Calculated properties

Bi3Ag2Au3 (P63/mcm), In substitutional on Ag (In_Ag), substituted fraction x = 1/8 by r²SCAN+SOC (remark: doubtful: it includes the strain energy of another functional's geometry) => substitution energy E_sub -0.18 eV
Zn2CdMgO4 (P2/m), neutral O vacancy defect (Vac_O) (next to 1 Cd, 2 Mg and 3 Zn), 32-atom supercell, elemental reference states by HSE06 (remark: doubtful: it includes the strain energy of another functional's geometry) => defect formation enthalpy ΔH_f 4.20 eV
Ta2Zr4C5(0 1 0) slab (C2/m), thickness t = 9.7 Å by BLYP => DOS near E_F (about ±0.2 eV) 0.637 states/eV per atom
CmCl3 (P63/m) by r2SCAN => maximum atom-resolved spin moment 6.778 Bohr magnetons